Computed values

Within hybrid DFT (HSE06), Si_{Hf}–Mg_{Hf} in polar orthorhombic hafnium(IV) oxide (Pca2_1) (charge -3, spin 1/2, about C1 symmetry, nucleus: Mg with 6 O at 2.11 to 2.27 Å, part of the defect, 3.19 Å from the atom with the most spin) (remark: the electron may be partly the host's own) is found to have an atomic spin population (Voronoi partitioning) of 0.003 electrons, a s-projected spin magnetization within the atom's PAW sphere of 0.001 electrons and a local p-channel spin population (PAW-sphere projection) of 0.001 electrons.
F_{i}–B_{C} in 4H-carborundum (4H polytype, charge -1, spin 1/2, on the quasi-cubic site of C, about Cs symmetry, nucleus: Si with 1 F at 1.88 Å, 3 C at 1.88 to 1.94 Å and 1 B at 2.03 Å, 2.03 Å from the atom with the most spin, mean of 2 alike) was studied in DD-PBE0 on HSE06 geometries (remark: this charge is never the stable one), where its atomic spin population (Voronoi partitioning) equals 0.058 electrons.
Within DD-PBE0 on HSE06 geometries, Ga on Hf's site next to Ta on Hf's site in HfZrO4 (Pc) (polar orthorhombic phase, Hf and Zr in alternate (001) planes, charge -1, spin 1/2, about C1 symmetry, nucleus: Zr with 7 O at 2.08 to 2.29 Å, 3.39 Å from the atom with the most spin) is found to have an atomic spin population (Voronoi partitioning) of 0.012 electrons.
Ge_{La}–F_{O} in A-type lanthanum sesquioxide (charge +1, spin 1/2, on the O site with 6 La at a mean 2.73 Å, about Cs symmetry, nucleus: La with 7 O at 2.34 to 2.70 Å, 3.48 Å from the atom with the most spin) was studied in hybrid DFT (HSE06) (remark: this charge is never the stable one), where its atomic spin population (Voronoi partitioning) equals 0.004 electrons, its N_d↑ − N_d↓ in the atom's PAW sphere equals 0.002 electrons and its f-orbital spin population in the atom's PAW sphere equals 0.001 electrons.